First-principles data

When orthorhombic Hf-Zr-Ir compound HfZrIr [Fmmm, orthorhombic] is calculated with DFT (r2SCAN), the calculated density is 12.72 g/cm^3, the energy relative to competing phases is 66 meV per atom, the cohesive energy (E_coh) is 7.14 eV atom⁻¹ and the N(E_F) is 0.79 per eV per atom. We ran DFT (r2SCAN) on triclinic gold scandium molybdenum oxide AuSc7Mo12O48 [P1, triclinic] and found that its calculated density is 3.29 g/cm^3, its energy relative to competing phases is 27 meV per atom and its cohesive energy (E_coh) is 5.96 eV atom⁻¹. When Ag2HgGeSe4 [I-4] is calculated with r²SCAN+rVV10, the calculated density is 6.39 g/cm^3, the energy relative to competing phases is 16 meV per atom and the cohesive energy (E_coh) is 2.97 eV atom⁻¹. When Mg2Rh3Sn [Cmmm] is calculated with DFT (r2SCAN), the calculated density is 8.60 g/cm^3, the energy relative to competing phases is 40 meV per atom, the cohesive energy (E_coh) is 4.46 eV atom⁻¹ and the N(E_F) is 0.26 per eV per atom. We ran r²SCANh on monoclinic calcium magnesium zinc oxide Ca7MgZn8O16 [Cm, monoclinic] and found that its calculated density is 4.84 g/cm^3 and its energy relative to competing phases is 74 meV per atom. We ran r²SCAN+rVV10 on double perovskite Sr2YSbO6 and found that its calculated density is 5.74 g/cm^3, its energy relative to competing phases is -77 meV per atom and its cohesive energy (E_coh) is 5.83 eV atom⁻¹. When orthorhombic AgMg15Si16O48 [Cmm2, orthorhombic] is calculated with HSEsol, the calculated density is 4.36 g/cm^3 and the energy relative to competing phases is 216 meV per atom. We ran r²SCAN+rVV10 on Sr3P4 [Fdd2] and found that its calculated density is 3.57 g/cm^3, its energy relative to competing phases is -21 meV per atom and its cohesive energy (E_coh) is 4.02 eV atom⁻¹. We ran DFT (r2SCAN) on BaMg2O3 [Cmc21] (no spin) and found that its calculated density is 4.25 g/cm^3. When monoclinic Y-Sc-Rh compound Y2Sc3Rh2 [C2/c, monoclinic] is calculated with DFT (r2SCAN), the calculated density is 5.34 g/cm^3, the energy relative to competing phases is 15 meV per atom, the cohesive energy (E_coh) is 5.07 eV atom⁻¹ and the N(E_F) is 1.04 per eV per atom. Experiment gives FeF2 (P42/mnm) a density of 4.28 g/cm³ (rutile) and a cohesive energy of 4.29 eV per atom (heats of formation). When rutile FeF2 [P42/mnm] is calculated with DFT (r2SCAN), the calculated density is 4.33 g/cm^3 and the cohesive energy (E_coh) is 4.51 eV atom⁻¹. When monoclinic zirconium bismuth telluride Zr3BiTe [P21/m, monoclinic] is calculated with DFT (r2SCAN), the calculated density is 8.11 g/cm^3, the energy relative to competing phases is 16 meV per atom, the cohesive energy (E_coh) is 4.98 eV atom⁻¹ and the N(E_F) is 0.58 per eV per atom. We ran DFT (r2SCAN) on cubic Pd-Al-Sn compound PdAlSn [F-43m, cubic] and found that its calculated density is 7.16 g/cm^3, its energy relative to competing phases is 132 meV per atom, its cohesive energy (E_coh) is 4.12 eV atom⁻¹ and its N(E_F) is 0.31 per eV per atom. When tetragonal lanthanum cobalt antimonide LaCoSb2 [P4/nmm, tetragonal] is calculated with r²SCAN+rVV10, the calculated density is 7.51 g/cm^3, the energy relative to competing phases is 71 meV per atom and the N(E_F) is 0.41 per eV per atom. When orthorhombic strontium rhodium boride SrRh2B2 [Fddd, orthorhombic] is calculated with DFT (r2SCAN), the calculated density is 6.94 g/cm^3, the energy relative to competing phases is -38 meV per atom, the cohesive energy (E_coh) is 5.66 eV atom⁻¹ and the N(E_F) is 0.18 per eV per atom. When monoclinic platinum phosphide Pt5P2 [C2/c, monoclinic] is calculated with DFT (r2SCAN), the calculated density is 15.92 g/cm^3, the energy relative to competing phases is -105 meV per atom, the cohesive energy (E_coh) is 5.45 eV atom⁻¹ and the N(E_F) is 0.40 per eV per atom. Experiment gives PtTe2 (P-3m1) a density of 10.16 g/cm³ (moncheite). We ran r²SCAN+D4 on trigonal platinum telluride PtTe2 [P-3m1, trigonal] and found that its calculated density is 9.91 g/cm^3 and its N(E_F) is 0.398 per eV per atom. When monoclinic Sc6Te3Se2 [C2/m, monoclinic] is calculated with DFT (r2SCAN), the calculated density is 5.09 g/cm^3, the energy relative to competing phases is 130 meV per atom, the cohesive energy (E_coh) is 4.56 eV atom⁻¹ and the N(E_F) is 0.62 per eV per atom. Measurements on NbCrSi (P-62m) find a density of 6.6 g/cm³ (Fe2P type, direct density measurement). We ran DFT (r2SCAN) on NbCrSi [P-62m] and found that its calculated density is 6.52 g/cm^3, its energy relative to competing phases is 29 meV per atom, its cohesive energy (E_coh) is 5.33 eV atom⁻¹ and its N(E_F) is 0.48 per eV per atom. When orthorhombic Mg-Ag-Al compound Mg2Ag5Al [Pbam, orthorhombic] is calculated with DFT (r2SCAN), the calculated density is 7.43 g/cm^3, the energy relative to competing phases is 10 meV per atom, the cohesive energy (E_coh) is 2.81 eV atom⁻¹ and the N(E_F) is 0.25 per eV per atom. Experimentally, SrO2 (I4/mmm) has a density of 4.78 g/cm³. We ran r²SCAN+rVV10 on orthorhombic strontium oxide SrO2 [Pnma, orthorhombic] and found that its calculated density is 4.46 g/cm^3, its energy relative to competing phases is 28 meV per atom and its cohesive energy (E_coh) is 4.69 eV atom⁻¹. When monoclinic silver chloride AgCl2 [C2/m, monoclinic] is calculated with r²SCAN+rVV10, the calculated density is 4.14 g/cm^3 and the cohesive energy (E_coh) is 2.50 eV atom⁻¹. We ran r²SCAN+rVV10 on monoclinic Ag2Al2Se3S [C2, monoclinic] and found that its calculated density is 4.82 g/cm^3, its energy relative to competing phases is 2 meV per atom and its cohesive energy (E_coh) is 3.88 eV atom⁻¹. We ran DFT (r2SCAN) on Ba3Sc2O5Se [P4/mmm] and found that its calculated density is 5.47 g/cm^3, its energy relative to competing phases is -13 meV per atom and its cohesive energy (E_coh) is 6.07 eV atom⁻¹.